r2SCAN+rVV10 run on Cu2Ga2Te3S (space group Fmm2) finished: magnetic moment = 0.00 μ_B/atom
Boltzmann equation in PET-MAD (on a structure that the potential relaxed and DFT didn't) run on BiGaAlTe2 (space group P3m1), temperature: 300 finished: average phonon thermal conductivity at 300 K from Boltzmann transport with an ML potential = 5.90 W/mK, BTE-calculated κ_latt in the direction of easiest heat flow at 300 K (ML interatomic potential) = 8.80 W/mK, MLIP-BTE phonon thermal conductivity at 300 K, minimised over all directions = 0.10 W/mK, lattice thermal conductivity anisotropy ratio κ_max/κ_min at 300 K (BTE, machine-learned potential) = 63.71, MLIP-BTE average κ_lat at 300 K with no isotope scattering = 6.30 W/mK, mean frequency-normalised phonon linewidth at 300 K from MLIP-based Boltzmann transport = 1.1 %